We ran r²SCAN+rVV10 on the (221) face of Al1 S6 Y3 (space group No. 36) and found that its γ_surf is 0.76 J m⁻².